Relaxed structures from a DFT study of SiCl4 adsorbed on Si-terminated tetragonal MoSi2(112) precovered with 8.1 Cl per nm²

They can include metastable forms and reference structures, such as a clean host or a free molecule. Learned potentials proposed many of the starting structures, and made any amorphous part.

A slab (Cl14Mo24Si61), relaxed in rev-vdW-DF2 with the first 48 atoms held:
99
Lattice="12.8556 0 0 -3.222 9.6417 0 0 0 30" pbc="T T F"
Si 3.178 3.18 6
Si 9.606 3.18 6
Si -0.039 6.394 6
Si 6.389 6.394 6
Si 3.172 9.608 6
Si 9.6 9.608 6
Si 5.609 2.397 6.673
Si 12.036 2.397 6.673
Si 2.392 5.611 6.673
Si 8.82 5.611 6.673
Si -0.825 8.825 6.673
Si 5.603 8.825 6.673
Mo 1.581 1.583 7.321
Mo 8.009 1.583 7.321
Mo 4.793 4.797 7.321
Mo 11.22 4.797 7.321
Mo 1.576 8.011 7.321
Mo 8.004 8.011 7.321
Si 3.982 0.769 7.968
Si 10.41 0.769 7.968
Si 0.765 3.983 7.968
Si 7.193 3.983 7.968
Si 3.977 7.197 7.968
Si 10.404 7.197 7.968
Si 3.196 3.199 8.641
Si 9.624 3.199 8.641
Si -0.02 6.413 8.641
Si 6.407 6.413 8.641
Si 3.191 9.627 8.641
Si 9.619 9.627 8.641
Mo 5.597 2.385 9.289
Mo 12.024 2.385 9.289
Mo 2.38 5.599 9.289
Mo 8.808 5.599 9.289
Mo -0.836 8.813 9.289
Mo 5.591 8.813 9.289
Si 1.57 1.571 9.937
Si 7.997 1.571 9.937
Si 4.781 4.785 9.937
Si 11.209 4.785 9.937
Si 1.564 7.999 9.937
Si 7.992 7.999 9.937
Si 4 0.787 10.609
Si 10.428 0.787 10.609
Si 0.784 4.001 10.609
Si 7.212 4.001 10.609
Si 3.995 7.215 10.609
Si 10.423 7.215 10.609
Mo 3.197 3.194 11.239
Mo 9.601 3.195 11.229
Mo 3.183 9.618 11.224
Mo -0.025 6.404 11.264
Mo 6.406 6.39 11.282
Mo 9.608 9.611 11.274
Si 5.615 2.369 11.881
Si 2.412 5.603 11.865
Si 8.756 5.658 11.891
Si -0.822 8.825 11.874
Si 5.581 8.831 11.894
Si 12.003 2.378 12.035
Si 8.02 1.611 12.534
Si -1.459 4.739 12.559
Si 1.607 1.612 12.666
Si 4.796 4.772 12.704
Si 1.63 8.056 12.679
Si 8.039 8.024 12.775
Mo 4.012 0.787 13.129
Mo 3.987 7.218 13.109
Mo 10.371 0.798 13.194
Mo 7.227 3.929 13.221
Mo 0.882 4.041 13.175
Mo -2.384 7.23 13.187
Si 3.226 3.113 13.801
Si 0.087 6.404 13.822
Si 6.276 6.68 13.822
Si -3.068 9.552 13.792
Si 9.582 4.836 13.973
Si 2.982 9.352 14.371
Si 5.739 2.211 14.459
Si 9.165 2.595 14.509
Si 2.669 5.534 14.479
Si -0.53 8.708 14.488
Si 5.475 9.002 14.535
Si 11.77 1.364 15.137
Cl -0.001 3.233 15.443
Cl 6.761 5.278 15.387
Cl 9.853 6.359 15.557
Cl 2.413 8.773 16.322
Cl 5.391 2.505 16.504
Cl 2.741 5.312 16.549
Cl -0.93 8.861 16.534
Cl 8.884 2.583 16.588
Cl 5.728 8.567 16.572
Cl 11.827 0.691 17.076
Cl -0.602 5.641 18.221
Cl 1.262 2.999 19.042
Si -0.267 4.207 19.632
Cl 10.897 3.1 19.872
Cl 0.22 5.104 21.392

A slab (Cl14Mo24Si61), relaxed in rev-vdW-DF2 with the first 48 atoms held:
99
Lattice="12.8556 0 0 -3.222 9.6417 0 0 0 30" pbc="T T F"
Si 3.178 3.18 6
Si 9.606 3.18 6
Si -0.039 6.394 6
Si 6.389 6.394 6
Si 3.172 9.608 6
Si 9.6 9.608 6
Si 5.609 2.397 6.673
Si 12.036 2.397 6.673
Si 2.392 5.611 6.673
Si 8.82 5.611 6.673
Si -0.825 8.825 6.673
Si 5.603 8.825 6.673
Mo 1.581 1.583 7.321
Mo 8.009 1.583 7.321
Mo 4.793 4.797 7.321
Mo 11.22 4.797 7.321
Mo 1.576 8.011 7.321
Mo 8.004 8.011 7.321
Si 3.982 0.769 7.968
Si 10.41 0.769 7.968
Si 0.765 3.983 7.968
Si 7.193 3.983 7.968
Si 3.977 7.197 7.968
Si 10.404 7.197 7.968
Si 3.196 3.199 8.641
Si 9.624 3.199 8.641
Si -0.02 6.413 8.641
Si 6.407 6.413 8.641
Si 3.191 9.627 8.641
Si 9.619 9.627 8.641
Mo 5.597 2.385 9.289
Mo 12.024 2.385 9.289
Mo 2.38 5.599 9.289
Mo 8.808 5.599 9.289
Mo -0.836 8.813 9.289
Mo 5.591 8.813 9.289
Si 1.57 1.571 9.937
Si 7.997 1.571 9.937
Si 4.781 4.785 9.937
Si 11.209 4.785 9.937
Si 1.564 7.999 9.937
Si 7.992 7.999 9.937
Si 4 0.787 10.609
Si 10.428 0.787 10.609
Si 0.784 4.001 10.609
Si 7.212 4.001 10.609
Si 3.995 7.215 10.609
Si 10.423 7.215 10.609
Mo 3.197 3.194 11.24
Mo 9.601 3.194 11.229
Mo 3.183 9.618 11.226
Mo -0.025 6.404 11.262
Mo 6.405 6.39 11.282
Mo 9.608 9.612 11.275
Si 5.614 2.369 11.881
Si 2.413 5.602 11.865
Si 8.756 5.659 11.89
Si -0.822 8.825 11.873
Si 5.58 8.83 11.895
Si 12.002 2.377 12.035
Si 8.019 1.611 12.535
Si -1.459 4.739 12.555
Si 1.608 1.612 12.667
Si 4.796 4.773 12.705
Si 1.629 8.057 12.682
Si 8.038 8.025 12.774
Mo 4.012 0.787 13.13
Mo 3.985 7.217 13.113
Mo 10.371 0.797 13.196
Mo 7.227 3.931 13.22
Mo 0.88 4.04 13.172
Mo -2.382 7.231 13.183
Si 3.225 3.118 13.802
Si 0.085 6.405 13.816
Si 6.276 6.677 13.822
Si -3.068 9.553 13.795
Si 9.582 4.833 13.969
Si 2.987 9.36 14.369
Si 5.731 2.22 14.459
Si 9.162 2.593 14.508
Si 2.639 5.548 14.484
Si -0.532 8.708 14.491
Si 5.48 8.998 14.536
Si 11.769 1.367 15.142
Cl 0.001 3.236 15.437
Cl 6.766 5.279 15.389
Cl 9.848 6.368 15.537
Cl 2.425 8.789 16.323
Cl 5.385 2.518 16.504
Cl -0.923 8.823 16.539
Cl 8.865 2.571 16.583
Cl 2.648 5.325 16.561
Cl 5.742 8.561 16.573
Cl 11.83 0.723 17.093
Cl -0.869 5.293 18.311
Cl 8.73 5.812 18.823
Si 10.444 5.045 19.619
Cl 10.189 3.062 19.996
Cl -1.984 6.024 21.351

A slab (Cl14Mo24Si61), relaxed in rev-vdW-DF2 with the first 48 atoms held:
99
Lattice="12.8556 0 0 -3.222 9.6417 0 0 0 30" pbc="T T F"
Si 3.178 3.18 6
Si 9.606 3.18 6
Si -0.039 6.394 6
Si 6.389 6.394 6
Si 3.172 9.608 6
Si 9.6 9.608 6
Si 5.609 2.397 6.673
Si 12.036 2.397 6.673
Si 2.392 5.611 6.673
Si 8.82 5.611 6.673
Si -0.825 8.825 6.673
Si 5.603 8.825 6.673
Mo 1.581 1.583 7.321
Mo 8.009 1.583 7.321
Mo 4.793 4.797 7.321
Mo 11.22 4.797 7.321
Mo 1.576 8.011 7.321
Mo 8.004 8.011 7.321
Si 3.982 0.769 7.968
Si 10.41 0.769 7.968
Si 0.765 3.983 7.968
Si 7.193 3.983 7.968
Si 3.977 7.197 7.968
Si 10.404 7.197 7.968
Si 3.196 3.199 8.641
Si 9.624 3.199 8.641
Si -0.02 6.413 8.641
Si 6.407 6.413 8.641
Si 3.191 9.627 8.641
Si 9.619 9.627 8.641
Mo 5.597 2.385 9.289
Mo 12.024 2.385 9.289
Mo 2.38 5.599 9.289
Mo 8.808 5.599 9.289
Mo -0.836 8.813 9.289
Mo 5.591 8.813 9.289
Si 1.57 1.571 9.937
Si 7.997 1.571 9.937
Si 4.781 4.785 9.937
Si 11.209 4.785 9.937
Si 1.564 7.999 9.937
Si 7.992 7.999 9.937
Si 4 0.787 10.609
Si 10.428 0.787 10.609
Si 0.784 4.001 10.609
Si 7.212 4.001 10.609
Si 3.995 7.215 10.609
Si 10.423 7.215 10.609
Mo 3.197 3.194 11.239
Mo 9.601 3.195 11.229
Mo 3.183 9.618 11.224
Mo -0.025 6.404 11.264
Mo 6.406 6.39 11.282
Mo 9.607 9.611 11.274
Si 5.615 2.369 11.881
Si 2.412 5.603 11.865
Si 8.756 5.658 11.891
Si -0.823 8.825 11.874
Si 5.581 8.831 11.894
Si 12.003 2.378 12.035
Si 8.02 1.611 12.534
Si -1.459 4.739 12.559
Si 1.608 1.612 12.666
Si 4.796 4.772 12.704
Si 1.63 8.056 12.679
Si 8.039 8.024 12.775
Mo 4.012 0.787 13.129
Mo 3.987 7.218 13.109
Mo 10.37 0.798 13.194
Mo 7.227 3.93 13.221
Mo 0.882 4.041 13.175
Mo -2.384 7.23 13.187
Si 3.227 3.113 13.801
Si 0.087 6.404 13.822
Si 6.276 6.68 13.822
Si -3.068 9.552 13.792
Si 9.582 4.836 13.973
Si 2.982 9.352 14.371
Si 5.739 2.211 14.459
Si 9.165 2.595 14.509
Si 2.67 5.533 14.479
Si -0.53 8.708 14.488
Si 5.475 9.002 14.535
Si 11.77 1.364 15.137
Cl -0.001 3.233 15.444
Cl 6.762 5.279 15.387
Cl 9.854 6.359 15.557
Cl 2.412 8.773 16.321
Cl 5.391 2.505 16.504
Cl 2.743 5.311 16.549
Cl -0.931 8.862 16.534
Cl 8.884 2.583 16.588
Cl 5.727 8.567 16.572
Cl 11.827 0.69 17.075
Cl -0.595 5.645 18.218
Cl 1.257 2.997 19.043
Si -0.273 4.207 19.628
Cl 10.886 3.104 19.854
Cl 0.205 5.097 21.393

A slab (Cl14Mo24Si61), relaxed in rev-vdW-DF2 with the first 48 atoms held:
99
Lattice="12.8556 0 0 -3.222 9.6417 0 0 0 30" pbc="T T F"
Si 3.178 3.18 6
Si 9.606 3.18 6
Si -0.039 6.394 6
Si 6.389 6.394 6
Si 3.172 9.608 6
Si 9.6 9.608 6
Si 5.609 2.397 6.673
Si 12.036 2.397 6.673
Si 2.392 5.611 6.673
Si 8.82 5.611 6.673
Si -0.825 8.825 6.673
Si 5.603 8.825 6.673
Mo 1.581 1.583 7.321
Mo 8.009 1.583 7.321
Mo 4.793 4.797 7.321
Mo 11.22 4.797 7.321
Mo 1.576 8.011 7.321
Mo 8.004 8.011 7.321
Si 3.982 0.769 7.968
Si 10.41 0.769 7.968
Si 0.765 3.983 7.968
Si 7.193 3.983 7.968
Si 3.977 7.197 7.968
Si 10.404 7.197 7.968
Si 3.196 3.199 8.641
Si 9.624 3.199 8.641
Si -0.02 6.413 8.641
Si 6.407 6.413 8.641
Si 3.191 9.627 8.641
Si 9.619 9.627 8.641
Mo 5.597 2.385 9.289
Mo 12.024 2.385 9.289
Mo 2.38 5.599 9.289
Mo 8.808 5.599 9.289
Mo -0.836 8.813 9.289
Mo 5.591 8.813 9.289
Si 1.57 1.571 9.937
Si 7.997 1.571 9.937
Si 4.781 4.785 9.937
Si 11.209 4.785 9.937
Si 1.564 7.999 9.937
Si 7.992 7.999 9.937
Si 4 0.787 10.609
Si 10.428 0.787 10.609
Si 0.784 4.001 10.609
Si 7.212 4.001 10.609
Si 3.995 7.215 10.609
Si 10.423 7.215 10.609
Mo 3.197 3.193 11.239
Mo 9.601 3.195 11.229
Mo 3.183 9.618 11.224
Mo -0.025 6.404 11.263
Mo 6.406 6.39 11.282
Mo 9.608 9.611 11.275
Si 5.615 2.369 11.881
Si 2.412 5.603 11.863
Si 8.755 5.659 11.891
Si -0.822 8.824 11.875
Si 5.581 8.832 11.894
Si 12.002 2.378 12.035
Si 8.02 1.611 12.535
Si -1.458 4.739 12.558
Si 1.608 1.611 12.665
Si 4.796 4.773 12.704
Si 1.629 8.056 12.68
Si 8.038 8.025 12.775
Mo 4.012 0.786 13.13
Mo 3.986 7.219 13.109
Mo 10.37 0.798 13.195
Mo 7.227 3.93 13.221
Mo 0.883 4.04 13.172
Mo -2.383 7.229 13.187
Si 3.227 3.115 13.8
Si 0.086 6.404 13.821
Si 6.275 6.681 13.822
Si -3.067 9.552 13.795
Si 9.581 4.833 13.971
Si 2.982 9.354 14.372
Si 5.735 2.214 14.46
Si 9.163 2.594 14.512
Si 2.657 5.542 14.474
Si -0.53 8.706 14.492
Si 5.475 9.002 14.535
Si 11.771 1.367 15.14
Cl 0.012 3.229 15.434
Cl 6.759 5.278 15.387
Cl 9.846 6.361 15.554
Cl 2.417 8.779 16.325
Cl 5.382 2.51 16.504
Cl 2.72 5.327 16.546
Cl -0.925 8.835 16.54
Cl 8.875 2.583 16.59
Cl 5.732 8.566 16.571
Cl 11.822 0.717 17.087
Cl -0.957 5.244 18.217
Cl 1.346 2.973 19.035
Si 0.364 4.646 19.654
Cl 1.7 6.143 19.994
Cl -0.657 4.234 21.365

A slab (Cl14Mo24Si61), relaxed in rev-vdW-DF2 with the first 48 atoms held:
99
Lattice="12.8556 0 0 -3.222 9.6417 0 0 0 30" pbc="T T F"
Si 3.178 3.18 6
Si 9.606 3.18 6
Si -0.039 6.394 6
Si 6.389 6.394 6
Si 3.172 9.608 6
Si 9.6 9.608 6
Si 5.609 2.397 6.673
Si 12.036 2.397 6.673
Si 2.392 5.611 6.673
Si 8.82 5.611 6.673
Si -0.825 8.825 6.673
Si 5.603 8.825 6.673
Mo 1.581 1.583 7.321
Mo 8.009 1.583 7.321
Mo 4.793 4.797 7.321
Mo 11.22 4.797 7.321
Mo 1.576 8.011 7.321
Mo 8.004 8.011 7.321
Si 3.982 0.769 7.968
Si 10.41 0.769 7.968
Si 0.765 3.983 7.968
Si 7.193 3.983 7.968
Si 3.977 7.197 7.968
Si 10.404 7.197 7.968
Si 3.196 3.199 8.641
Si 9.624 3.199 8.641
Si -0.02 6.413 8.641
Si 6.407 6.413 8.641
Si 3.191 9.627 8.641
Si 9.619 9.627 8.641
Mo 5.597 2.385 9.289
Mo 12.024 2.385 9.289
Mo 2.38 5.599 9.289
Mo 8.808 5.599 9.289
Mo -0.836 8.813 9.289
Mo 5.591 8.813 9.289
Si 1.57 1.571 9.937
Si 7.997 1.571 9.937
Si 4.781 4.785 9.937
Si 11.209 4.785 9.937
Si 1.564 7.999 9.937
Si 7.992 7.999 9.937
Si 4 0.787 10.609
Si 10.428 0.787 10.609
Si 0.784 4.001 10.609
Si 7.212 4.001 10.609
Si 3.995 7.215 10.609
Si 10.423 7.215 10.609
Mo 3.197 3.194 11.241
Mo 9.601 3.194 11.228
Mo 3.183 9.618 11.225
Mo -0.025 6.404 11.261
Mo 6.405 6.39 11.283
Mo 9.608 9.611 11.276
Si 5.615 2.369 11.88
Si 2.413 5.602 11.865
Si 8.755 5.66 11.891
Si -0.823 8.825 11.874
Si 5.581 8.83 11.894
Si 12.002 2.377 12.035
Si 8.019 1.612 12.535
Si -1.458 4.738 12.552
Si 1.607 1.611 12.668
Si 4.796 4.774 12.706
Si 1.63 8.058 12.68
Si 8.039 8.025 12.778
Mo 4.012 0.787 13.13
Mo 3.985 7.217 13.113
Mo 10.37 0.799 13.195
Mo 7.227 3.931 13.219
Mo 0.88 4.04 13.172
Mo -2.381 7.228 13.185
Si 3.224 3.119 13.802
Si 0.087 6.406 13.814
Si 6.275 6.682 13.823
Si -3.068 9.552 13.798
Si 9.585 4.826 13.965
Si 2.982 9.361 14.369
Si 5.728 2.225 14.459
Si 9.159 2.591 14.513
Si 2.638 5.549 14.484
Si -0.53 8.706 14.491
Si 5.47 9.008 14.529
Si 11.767 1.368 15.143
Cl -0.009 3.243 15.444
Cl 6.777 5.285 15.385
Cl 9.878 6.34 15.549
Cl 2.424 8.792 16.325
Cl 5.384 2.521 16.504
Cl -0.922 8.821 16.54
Cl 8.866 2.583 16.59
Cl 2.642 5.328 16.56
Cl 5.73 8.584 16.564
Cl 11.823 0.713 17.089
Cl 5.568 5.513 18.84
Cl 8.645 6.768 18.762
Si 6.932 6.627 19.86
Cl 6.192 8.495 20.184
Cl 7.345 5.736 21.641
